Computed values

Q: What does harmonic transition-state theory on optB88-vdW//rev-vdW-DF2 give for surface decomposition of Al(C2H5)2Cl* to Al(C2H5)2* + Cl* on the Al termination of NiAl(100) (remark: the same calculation in rev-vdW-DF2 missed its lab check on barriers)?
A: The log10 of the forward rate constant in s⁻¹ (200 °C) is 11.2, the log10 of the forward rate constant in s⁻¹ (300 °C) is 11.4, the log10 of the forward rate constant in s⁻¹ (400 °C) is 11.6, the log10 of the backward rate constant in s⁻¹ (300 °C, per site at unit coverages) is 9.2 and the log10 of the reaction probability per collision from the gas (300 °C) is 0.0.

Task: estimate the harmonic transition-state theory on RPBE//rev-vdW-DF2 result for the reaction Al(C2H5)2(hfac)* → Al(C2H5)2* + hfac* on Al/Cu-terminated η2-CuAl(001) (axes b < c < a) (hfac: hexafluoroacetylacetonate) (remark: a lower path, on which other bonds change too, may exist; only an estimate, as no saddle converged).
Answer: log10 of the forward rate constant in s⁻¹ (200 °C) -3.7, log10 of the forward rate constant in s⁻¹ (300 °C) -0.6, log10 of the forward rate constant in s⁻¹ (400 °C) 1.6, log10 of the backward rate constant in s⁻¹ (300 °C, per site at unit coverages) 2.0 and log10 of the reaction probability per collision from the gas (300 °C) -15.1

Task: estimate the harmonic transition-state theory on RPBE//rev-vdW-DF2 result for the reaction RhCl(CO)2* → RhCl(CO)* + CO* on Rh(211) precovered with 5.6 Cl per nm² (1.07 nm² cell) (remark: the layer rearranges into a higher form than its reference, and a lower one may exist; may be too fast, as any rise to the separated fragments isn't counted).
Answer: log10 of the forward rate constant in s⁻¹ (200 °C) 6.5, log10 of the forward rate constant in s⁻¹ (300 °C) 7.6 and log10 of the forward rate constant in s⁻¹ (400 °C) 8.3

Task: estimate the harmonic transition-state theory on optB88-vdW//rev-vdW-DF2 result for the reaction Si2H6* → 2 SiH3* on Ru(0001) precovered with 2.5 acac per nm² (1.59 nm² cell, acac: acetylacetonate) (remark: the same calculation in rev-vdW-DF2 missed its lab check on clean surfaces' barriers; an adsorbate has partly split; an adsorbed state may be short-lived; it may split as it lands).
Answer: log10 of the forward rate constant in s⁻¹ (200 °C) 8.0, log10 of the forward rate constant in s⁻¹ (300 °C) 8.9 and log10 of the forward rate constant in s⁻¹ (400 °C) 9.5